LiMgPdSn-type MnFeCoSi
functional: DFT-LDA
E_f: -0.4 eV atom⁻¹